First-principles data

Crystal & Space group & Case & Method & Bulk modulus [GPa] \\
\hline
cubic YPdSb & F-43m, no. 216 & in the unit cell of YNiSb & SevenNet-l3i5+D3(BJ) (machine-learned potential) & 133 \\